First-principles data

- near-interfacial V_O in an amorphous HfO2/SiO2 bilayer, both layers amorphous, 0.8 Å deep in a-SiO2, measured from interface 1: HISS (remark: one site in one model; a metastable level in HSE06; a nearby site is lower; a lower state of another sort isn't counted; the same calculation in HSE06 missed its lab check) ε(+2/+1) − E_VBM, a-HfO2 2.98 eV